DFT results

According to HSE, RhCo2 (P4/nmm) has an average DOS within approximately ±0.2 eV of the Fermi level of 0.472 states/eV per atom, an electron spin polarization in an energy window around EF of -48.68 % and a largest local spin magnetic moment μ_spin of 2.136 Bohr magnetons. According to GGA-PBEsol, a neutral Ta vacancy in Ta2Ru3 (I4/mmm) (25-atom cell) (remark: doubtful: the average over energy may be far from the value at the Fermi level itself, and can even change the other way) has an average DOS within approximately ±0.4 eV of the Fermi level of 0.752 states/eV per atom. At the CHGNet 0.3.0 (machine-learned potential) level, the (001) surface of IrInO4 (P21/c) (13.1 Å film) shows a surface energy of 0.83 J/m^2. At the r2SCAN+SOC level, the point defect Bi_Sn (next to 1 Ge and 3 Sn) in Sn3Ge7Si2 (P3m1) (1/9 substitution) shows an average DOS within approximately ±0.4 eV of the Fermi level of 0.203 states/eV per atom. At the r²SCAN level, the (010) surface of CdZn4Se4Te (Imm2) (6.2 Å film) shows an E_vac − E_CBM of 3.68 eV. According to r2SCAN+SOC, the (11-20) surface of PtAg3 (R-3m) (4.2 Å film) has an E_vac − EF of 4.41 eV. At the r²SCAN level, the (110) face of Fe4IrAl5 (P4/mmm) (film 6.1 angstroms in thickness) shows an average DOS within approximately ±0.2 eV of the Fermi level of 0.562 states/eV per atom, an electron spin polarization in an energy window around EF of -36.34 % and a largest local spin magnetic moment μ_spin of 2.770 Bohr magnetons. According to SevenNet-0 (machine-learned potential), Rh2PdSi2 (P4/mbm) has a modulus of rigidity (Hill average) of 34.58 GPa, a VRH-averaged elastic modulus E of 98.27 GPa, a C11 of 249.6 GPa, a C12 of 209.0 GPa, a C13 of 172.1 GPa and a C33 of 256.9 GPa.